DFT results

HSE06 run on orthorhombic Tl2Ag2GeTe4 (space group #42) finished: computed band gap = 0.71 eV
r2SCAN run on orthorhombic Eu2Pd5AuH (space group #38) finished: formation energy = -0.59 eV/atom
r2SCAN run on Eu3SiO5 (space group I4/mcm) finished: largest atomic moment = 6.84 μB, magnetisation = 1.97 T, lead of parallel spins over the best other order = 8 meV per magnetic atom; vs measured: Eu3SiO5 (P4/ncc): saturation moment per atom = 2.23 μB (0 K)
r2SCAN run on TlHfF5 (space group Amm2) finished: formation energy = -3.33 eV/atom
r2SCAN+U run on monoclinic VO(AsO4) (space group #9) finished: formation energy = -1.83 eV/atom
r2SCAN run on tetragonal UW4C4 (space group #87) finished: formation energy = -0.16 eV/atom
PBE run on antiperovskite La3InN (space group #221) finished: formation energy = -0.87 eV/atom
rev-vdW-DF2 run on GeH2Br2 (space group C2/c) finished: volume = 24.8 Å³/atom
r2SCAN run on orthorhombic Na2Li2PbO4 (space group #63) finished: mass that the first step gives off as O2 = 4.8 %
PBE run on cubic ZrH3 (space group #223) finished: density = 5.46 g/cm³, energy above competing phases = 78 meV/atom, cohesive energy = 3.60 eV/atom, states at Fermi level = 0.23 per eV per atom
r2SCAN+U run on MgWTcO6 (space group P-421m) finished: volume = 11.0 Å³/atom
r2SCAN run on tetragonal Ni2PtAl3 (space group #123) finished: volume = 12.6 Å³/atom